We ran r²SCAN on Cs5AgO (cesium silver oxide) (#15) and found that its electrons per atom (filled shells, Cs 5p) is 6.0, its band centre from the Fermi level (filled shells, Cs 5p) is -10.63 eV, its electrons per atom (filled shells, Ag 4d) is 10, its band centre from the Fermi level (filled shells, Ag 4d) is -4.47 eV, its electrons per atom (filled shells, O 2p) is 5.4 and its band centre from the Fermi level (filled shells, O 2p) is -1.83 eV.

We ran r²SCAN on ZrFe2P2 (zirconium iron phosphide) (#164) and found that its electrons per atom (filled shells, Zr 4d) is 3.2, its band centre from the Fermi level (filled shells, Zr 4d) is -3.21 eV, its electrons per atom (filled shells, Fe 3d) is 6.9, its band centre from the Fermi level (filled shells, Fe 3d) is -2.58 eV, its electrons per atom (filled shells, P 3p) is 3.9 and its band centre from the Fermi level (filled shells, P 3p) is -4.75 eV.

We ran r²SCAN on La2CoRhGe4 (Amm2) and found that its electrons per atom (filled shells, Rh 4d) is 8.4, its band centre from the Fermi level (filled shells, Rh 4d) is -2.71 eV, its electrons per atom (filled shells, Ge 4s) is 1.4, its band centre from the Fermi level (filled shells, Ge 4s) is -8.74 eV, its electrons per atom (filled shells, Ge 4p) is 2.8 and its band centre from the Fermi level (filled shells, Ge 4p) is -2.96 eV.

When GaAl3O6 (gallium aluminum oxide) (#148) is calculated with r²SCAN, the electrons per atom (filled shells, Ga 4s) is 0.5, the band centre from the valence band top (filled shells, Ga 4s) is -5.75 eV, the electrons per atom (filled shells, Ga 4p) is 0.8, the band centre from the valence band top (filled shells, Ga 4p) is -3.71 eV, the electrons per atom (filled shells, Al 3p) is 0.7 and the band centre from the valence band top (filled shells, Al 3p) is -3.62 eV.

We ran r²SCAN on intermetallic SrScMgPt2 (#119) and found that its electrons per atom (filled shells, Sc 3d) is 1.9, its band centre from the Fermi level (filled shells, Sc 3d) is -2.40 eV, its electrons per atom (filled shells, Pt 5d) is 9.3 and its band centre from the Fermi level (filled shells, Pt 5d) is -3.42 eV.

We ran r²SCAN on intermetallic MgNiRh4In2 (#123) and found that its electrons per atom (filled shells, Ni 3d) is 8.6, its band centre from the Fermi level (filled shells, Ni 3d) is -2.36 eV, its electrons per atom (filled shells, Rh 4d) is 8.5, its band centre from the Fermi level (filled shells, Rh 4d) is -2.28 eV, its electrons per atom (filled shells, In 5s) is 1.2 and its band centre from the Fermi level (filled shells, In 5s) is -6.45 eV.

When Y3PtAl3Sn2 (P-62m) is calculated with r²SCAN, the electrons per atom (filled shells, Sn 5s) is 1.2, the band centre from the Fermi level (filled shells, Sn 5s) is -8.28 eV, the electrons per atom (filled shells, Sn 5p) is 3.0 and the band centre from the Fermi level (filled shells, Sn 5p) is -3.02 eV.

We ran r²SCAN on intermetallic Pd2AuIn2 (#127) and found that its electrons per atom (filled shells, Pd 4d) is 9.4, its band centre from the Fermi level (filled shells, Pd 4d) is -3.22 eV, its electrons per atom (filled shells, Au 5d) is 9.7, its band centre from the Fermi level (filled shells, Au 5d) is -3.98 eV, its electrons per atom (filled shells, In 5s) is 1.1 and its band centre from the Fermi level (filled shells, In 5s) is -6.14 eV.